{"compound": "TlBiTe2 (thallium bismuth ditelluride)", "system": "(11-20) film, about 11 Å thick, with Lu for the outermost Bi", "method": "PW91", "computed electronic band gap [eV]": 0.46}
{"compound": "Ag3KSe2", "space_group": "C2/m", "method": "DFT (PBEsol)", "mean bond length at the K site for 18-fold coordination [Å]": 3.780}
{"compound": "ScLuO3", "space_group": "C2/m", "method": "DFT (PBEsol)", "enthalpy of formation [eV atom⁻¹]": -3.56}
{"compound": "CuP2", "space_group": "P21/c", "system": "(001) surface, 13.9 Å film", "method": "PBE+D3", "electron affinity (EA) [eV]": 5.12}
{"compound": "Ta3NbV2N6", "space_group": "P-6", "method": "DFT (PBE)", "computed electronic band gap [eV]": 0.00}
{"compound": "Nb2S5", "space_group": "Pmmn", "method": "PET-OMAD-S (machine-learned potential)", "enthalpy of formation [eV atom⁻¹]": -0.66}
{"compound": "WSiGe", "space_group": "P3212", "system": "(0001) surface, 6.7 Å film", "method": "DFT (r2SCAN)", "work function Φ [eV]": 4.36}
{"compound": "Mo3NbS8", "space_group": "P-6m2", "method": "PBE+D3(BJ)", "lattice constant a [Å]": 3.186, "c [Å]": 23.97}